orthorhombic As1 O7 Y3 (space group Cmcm, #63) / r2SCAN / density-of-states mass of conduction electrons 0.73 m₀ / effective density of states for electrons at T = 300 K 1.6e+19 cm^-3 / energy separation between the two lowest conduction bands 1.48 eV / hole effective mass 1.6 m₀ / hole DOS mass mdh 1.8 m₀ / effective valence band density of states (300 K) 5.9e+19 cm^-3
monoclinic C₃H₆N₈O (space group P2₁/c, #14) / r2SCAN+rVV10 / density-of-states mass of conduction electrons 20 m₀ / effective density of states for electrons at T = 300 K 2.3e+21 cm^-3 / energy separation between the two lowest conduction bands 0.00 eV / hole effective mass 7.0 m₀ / hole DOS mass mdh 6.9 m₀ / effective valence band density of states (300 K) 4.6e+20 cm^-3
tetragonal Ba1 Fe1 La1 Nb1 O6 (space group I4̄, #82) / r2SCAN+U / density-of-states mass of conduction electrons 4.7 m₀ / effective density of states for electrons at T = 300 K 2.5e+20 cm^-3 / energy difference from the first conduction band to the next with the same spin 0.08 eV / hole effective mass 7.2 m₀ / hole DOS mass mdh 13 m₀ / effective valence band density of states (300 K) 1.2e+21 cm^-3
triclinic C₁₄H₁₄N₂O₄S (space group P1̄, #2) / r2SCAN+rVV10 / density-of-states mass of conduction electrons 14 m₀ / effective density of states for electrons at T = 300 K 1.4e+21 cm^-3 / energy separation between the two lowest conduction bands 0.00 eV / hole effective mass 5.1 m₀ / hole DOS mass mdh 5.1 m₀ / effective valence band density of states (300 K) 2.9e+20 cm^-3
tetragonal Ga4 Hg1 Mn1 S8 (space group P4̄, #81) / r2SCAN / density-of-states mass of conduction electrons 0.28 m₀ / effective density of states for electrons at T = 300 K 3.7e+18 cm^-3 / energy difference from the first conduction band to the next with the same spin 0.64 eV / hole effective mass 6.3 m₀ / hole DOS mass mdh 8.0 m₀ / effective valence band density of states (300 K) 5.7e+20 cm^-3
K2PbP2O7 (space group P-1) / r2SCAN / density-of-states mass of conduction electrons 1.4 m₀ / effective density of states for electrons at T = 300 K 4.1e+19 cm^-3 / energy separation between the two lowest conduction bands 0.17 eV / hole effective mass 11 m₀ / hole DOS mass mdh 13 m₀ / effective valence band density of states (300 K) 1.1e+21 cm^-3
rhombohedral I1 Li7 N2 (space group R3m, #160) / r2SCAN / density-of-states mass of conduction electrons 0.34 m₀ / effective density of states for electrons at T = 300 K 5e+18 cm^-3 / energy separation between the two lowest conduction bands 1.76 eV / hole effective mass 31 m₀ / hole DOS mass mdh 27 m₀ / effective valence band density of states (300 K) 3.6e+21 cm^-3
triclinic C₆H₁₅BaO₁₃P₃ (space group P1̄, #2) / r2SCAN+rVV10 / density-of-states mass of conduction electrons 7.0 m₀ / effective density of states for electrons at T = 300 K 4.6e+20 cm^-3 / energy separation between the two lowest conduction bands 0.11 eV / hole effective mass 3.0 m₀ / hole DOS mass mdh 6.3 m₀ / effective valence band density of states (300 K) 3.9e+20 cm^-3
SrZnMnSe3 (space group Cmcm) / r2SCAN / density-of-states mass of conduction electrons 1.0 m₀ / effective density of states for electrons at T = 300 K 2.7e+19 cm^-3 / energy difference from the first conduction band to the next with the same spin 0.05 eV / hole effective mass 0.93 m₀ / hole DOS mass mdh 2.1 m₀ / effective valence band density of states (300 K) 7.4e+19 cm^-3
trigonal Ac1 O6 U1 Y1 (space group P3̄1c, #163) / r2SCAN / density-of-states mass of conduction electrons 50 m₀ / effective density of states for electrons at T = 300 K 8.8e+21 cm^-3 / energy separation between the two lowest conduction bands 0.00 eV / hole effective mass 3.7 m₀ / hole DOS mass mdh 4.6 m₀ / effective valence band density of states (300 K) 2.4e+20 cm^-3
orthorhombic perovskite CaCrO₃ / r2SCAN+U / density-of-states mass of conduction electrons 9.9 m₀ / effective density of states for electrons at T = 300 K 7.8e+20 cm^-3 / energy difference from the first conduction band to the next with the same spin 0.00 eV / hole effective mass 4.9 m₀ / hole DOS mass mdh 12 m₀ / effective valence band density of states (300 K) 9.8e+20 cm^-3
monoclinic Bi2 Cd1 S4 (space group C2/m, #12) / r2SCAN+rVV10 / density-of-states mass of conduction electrons 0.55 m₀ / effective density of states for electrons at T = 300 K 1e+19 cm^-3 / energy separation between the two lowest conduction bands 0.13 eV / hole effective mass 0.99 m₀ / hole DOS mass mdh 2.6 m₀ / effective valence band density of states (300 K) 1e+20 cm^-3
monoclinic C₁₀H₁₂Cl₂N₂Si (space group C2/c, #15) / r2SCAN+rVV10 / density-of-states mass of conduction electrons 16 m₀ / effective density of states for electrons at T = 300 K 1.6e+21 cm^-3 / energy separation between the two lowest conduction bands 0.00 eV / hole effective mass 22 m₀ / hole DOS mass mdh 19 m₀ / effective valence band density of states (300 K) 2e+21 cm^-3
Rb2AgPBr6 (space group Fm-3m) / r2SCAN+rVV10 / density-of-states mass of conduction electrons 0.64 m₀ / effective density of states for electrons at T = 300 K 1.3e+19 cm^-3 / energy separation between the two lowest conduction bands 2.45 eV / hole effective mass 0.33 m₀ / hole DOS mass mdh 0.93 m₀ / effective valence band density of states (300 K) 2.3e+19 cm^-3
monoclinic C₈H₄N₄S₂ (space group P2₁/c, #14) / r2SCAN+rVV10 / density-of-states mass of conduction electrons 2.1 m₀ / effective density of states for electrons at T = 300 K 7.4e+19 cm^-3 / energy separation between the two lowest conduction bands 0.00 eV / hole effective mass 2.3 m₀ / hole DOS mass mdh 2.2 m₀ / effective valence band density of states (300 K) 8.3e+19 cm^-3
monoclinic Cl2 I1 Li6 N1 (space group C2/m, #12) / r2SCAN / density-of-states mass of conduction electrons 0.53 m₀ / effective density of states for electrons at T = 300 K 9.6e+18 cm^-3 / energy separation between the two lowest conduction bands 0.10 eV / hole effective mass 3.0 m₀ / hole DOS mass mdh 8.0 m₀ / effective valence band density of states (300 K) 5.6e+20 cm^-3
monoclinic In2 Na3 O6 Rh1 (space group C2/m, #12) / r2SCAN / density-of-states mass of conduction electrons 0.40 m₀ / effective density of states for electrons at T = 300 K 6.3e+18 cm^-3 / energy separation between the two lowest conduction bands 0.78 eV / hole effective mass 5.8 m₀ / hole DOS mass mdh 13 m₀ / effective valence band density of states (300 K) 1.1e+21 cm^-3
tetragonal Bi2 K1 Rb1 Sr2 (space group P4mm, #99) / r2SCAN+rVV10 / density-of-states mass of conduction electrons 0.19 m₀ / effective density of states for electrons at T = 300 K 2.2e+18 cm^-3 / energy separation between the two lowest conduction bands 1.25 eV / hole effective mass 4.1 m₀ / hole DOS mass mdh 4.1 m₀ / effective valence band density of states (300 K) 2.1e+20 cm^-3
orthorhombic Br1 Cl3 Pd1 Tl2 (space group Amm2, #38) / r2SCAN+rVV10 / density-of-states mass of conduction electrons 1.0 m₀ / effective density of states for electrons at T = 300 K 2.7e+19 cm^-3 / energy separation between the two lowest conduction bands 2.80 eV / hole effective mass 0.58 m₀ / hole DOS mass mdh 0.56 m₀ / effective valence band density of states (300 K) 1.1e+19 cm^-3
monoclinic Br6 Na1 W1 (space group C2/c, #15) / r2SCAN+U+rVV10 / density-of-states mass of conduction electrons 2.2 m₀ / effective density of states for electrons at T = 300 K 8e+19 cm^-3 / energy difference from the first conduction band to the next with the same spin 0.18 eV / hole effective mass 3.5 m₀ / hole DOS mass mdh 4.5 m₀ / effective valence band density of states (300 K) 2.4e+20 cm^-3
trigonal Cl6 Cs1 Er1 Mn1 (space group P312, #149) / r2SCAN+U+rVV10 / density-of-states mass of conduction electrons 8.0 m₀ / effective density of states for electrons at T = 300 K 5.7e+20 cm^-3 / energy difference from the first conduction band to the next with the same spin 0.00 eV / absolute energy difference between the majority- and minority-spin conduction band edges 0.11 eV / hole effective mass 12 m₀ / hole DOS mass mdh 9.9 m₀
orthorhombic Pr2 S5 Sn1 (space group Pbam, #55) / r2SCAN / density-of-states mass of conduction electrons 0.19 m₀ / effective density of states for electrons at T = 300 K 2.1e+18 cm^-3 / energy separation between the two lowest conduction bands 0.89 eV / hole effective mass 0.80 m₀ / hole DOS mass mdh 1.3 m₀ / effective valence band density of states (300 K) 3.9e+19 cm^-3
KMoO(P2O7) (space group P21/c) / r2SCAN+U / density-of-states mass of conduction electrons 14 m₀ / effective density of states for electrons at T = 300 K 1.3e+21 cm^-3 / energy difference from the first conduction band to the next with the same spin 0.00 eV / hole effective mass 7.2 m₀ / hole DOS mass mdh 12 m₀ / effective valence band density of states (300 K) 1e+21 cm^-3
orthorhombic Ag2 I4 K1 Tl1 (space group I222, #23) / r2SCAN+rVV10 / density-of-states mass of conduction electrons 3.0 m₀ / effective density of states for electrons at T = 300 K 1.3e+20 cm^-3 / energy separation between the two lowest conduction bands 1.19 eV / hole effective mass 0.65 m₀ / hole DOS mass mdh 0.81 m₀ / effective valence band density of states (300 K) 1.8e+19 cm^-3
orthorhombic Ce1 H5 Pt1 (space group Imm2, #44) / r2SCAN / density-of-states mass of conduction electrons 1.7 m₀ / effective density of states for electrons at T = 300 K 5.5e+19 cm^-3 / energy difference from the first conduction band to the next with the same spin 0.16 eV / hole effective mass 0.81 m₀ / hole DOS mass mdh 1.6 m₀ / effective valence band density of states (300 K) 5e+19 cm^-3
ikaite (CaCO₃·6H₂O) / r2SCAN+rVV10 / density-of-states mass of conduction electrons 0.58 m₀ / effective density of states for electrons at T = 300 K 1.1e+19 cm^-3 / energy separation between the two lowest conduction bands 0.95 eV / hole DOS mass mdh 36 m₀ / effective valence band density of states (300 K) 5.3e+21 cm^-3 / energy offset between the first and second valence bands 0.00 eV
orthorhombic Ba2 Cd1 S5 U1 (space group Cmc2₁, #36) / r2SCAN+rVV10 / density-of-states mass of conduction electrons 5.9 m₀ / effective density of states for electrons at T = 300 K 3.6e+20 cm^-3 / energy difference from the first conduction band to the next with the same spin 0.00 eV / absolute energy difference between the majority- and minority-spin conduction band edges 0.49 eV / hole effective mass 2.0 m₀ / hole DOS mass mdh 2.3 m₀
cubic Br6 Cs2 Os1 (space group Fm3̄m, #225) / r2SCAN+rVV10 / density-of-states mass of conduction electrons 4.2 m₀ / effective density of states for electrons at T = 300 K 2.2e+20 cm^-3 / energy difference from the first conduction band to the next with the same spin 0.00 eV / absolute energy difference between the majority- and minority-spin conduction band edges 1.20 eV / hole effective mass 5.5 m₀ / hole DOS mass mdh 8.6 m₀
orthorhombic O3 Si1 Sr1 (space group P2₁2₁2₁, #19) / r2SCAN / density-of-states mass of conduction electrons 0.45 m₀ / effective density of states for electrons at T = 300 K 7.5e+18 cm^-3 / energy separation between the two lowest conduction bands 1.12 eV / hole effective mass 6.7 m₀ / hole DOS mass mdh 11 m₀ / effective valence band density of states (300 K) 9.3e+20 cm^-3
Ag2HgCl4 (space group I-4) / r2SCAN+rVV10 / density-of-states mass of conduction electrons 0.33 m₀ / effective density of states for electrons at T = 300 K 4.7e+18 cm^-3 / energy separation between the two lowest conduction bands 2.84 eV / hole effective mass 6.0 m₀ / hole DOS mass mdh 6.2 m₀ / effective valence band density of states (300 K) 3.9e+20 cm^-3
monoclinic Ag1 Au1 Rb4 Sb2 (space group C2/m, #12) / r2SCAN+rVV10 / density-of-states mass of conduction electrons 0.46 m₀ / effective density of states for electrons at T = 300 K 7.8e+18 cm^-3 / energy separation between the two lowest conduction bands 0.33 eV / hole effective mass 2.9 m₀ / hole DOS mass mdh 6.3 m₀ / effective valence band density of states (300 K) 4e+20 cm^-3
trigonal Br6 In1 Li1 Np1 (space group P3̄1c, #163) / r2SCAN+rVV10 / density-of-states mass of conduction electrons 12 m₀ / effective density of states for electrons at T = 300 K 1e+21 cm^-3 / energy difference from the first conduction band to the next with the same spin 0.00 eV / hole effective mass 1.3 m₀ / hole DOS mass mdh 1.2 m₀ / effective valence band density of states (300 K) 3.2e+19 cm^-3